PBEsol at r2SCAN's lattice gives the (Cd_In–P_In) defect complex in zinc-blende indium phosphide (F-43m, #216) (charge state -1, C1 symmetry) a mean distance from P to 3 P neighbours (for the defect's P, 64-site cell, one k-point) of 2.266 Å.